DFT results

HSE06 on r2SCAN geometries gives an In atom (bonded to 6 O; 2.72 Å from the defect) at interstitial H (charge -1; as a hydroxyl; nearest metals In at 2.5 Å, In at 2.5 Å, In at 2.7 Å, Zn at 2.8 Å and In at 2.9 Å) in amorphous In-Zn oxide (In:Zn = 1:1) (remark: such values missed their lab check, which had only other elements; a learned potential made the glass; it may ionize in a larger cell; metals trap two of the electrons, and in HSE06 such forms are almost never as stable as charge +1) a C_Q(¹¹⁵In) of 206 MHz.